According to r2SCAN+rVV10, MoMnO4 (C2/c) (remark: not the ground state) has a magnetization M of 0.83 μB per atom.
According to HISS, Fe6InGaB (P-6) (spins ferromagnetic) has a magnetization M of 1.80 μB per atom.
At the DFT-HSE06 level, BiIn2IrO8 (Cmmm) shows a magnetization M of 0.17 μB per atom.
Experimentally, GaMn3 (cubic D0_3, Fm-3m) has a saturation moment per atom of 0.133 μB (film, 300 K, on V-buffered MgO, possible atomic disorder). At the DFT-PBEsol level, cubic GaMn3 (Fm-3m) shows a magnetization M of 0.01 μB per atom.